clean W(100) surface, one impact of a neutral 25 eV He atom, incident along the normal, on a line that passes 0.53 Å from W at the top and 1.73 Å from W 1.5 Å below the top, slab at 0 K, at the moment of the greatest force on the projectile
functional: r²SCAN
remark: not checked against measurements; one trajectory, not a mean
potential energy (relative to the slab at rest and the projectile far away): 19.11 eV

Si(100)-(2×1), with one F on each dimer atom, one impact of a neutral 25 eV Ar atom, incident along the normal, on a line that passes 1.31 Å from Si 2.5 Å below the top and 0.63 Å from Si 3.9 Å below the top, slab at 0 K, at the moment of the greatest force on the projectile
functional: r2SCAN+rVV10 on r2SCAN geometries
remark: not checked against measurements; one trajectory, not a mean
potential energy (relative to the slab at rest and the projectile far away): 9.93 eV

bare Pt(111), one impact of a neutral 6.8 eV Xe atom, incident at 45° from the normal, on a line that passes 1.30 Å from Pt at the top and 0.93 Å from Pt at the top, slab at 0 K, at the moment of the greatest force on the projectile
functional: r²SCAN
remark: not checked against measurements; one trajectory, not a mean
potential energy (relative to the slab at rest and the projectile far away): 2.87 eV

pristine monoclinic HfO2(-111), one impact of a neutral 50 eV Ar atom, incident along the normal, aimed at a point 0.1 Å from the highest Hf atom, on a line that passes 1.69 Å from O at the top and 0.10 Å from Hf 0.9 Å below the top, slab at 0 K, at the moment of the greatest force on the projectile
functional: RPBE on r2SCAN geometries
remark: not checked against measurements; the pseudopotentials make the closest collision's repulsion too high; one trajectory, not a mean
potential energy (relative to the slab at rest and the projectile far away): 42.17 eV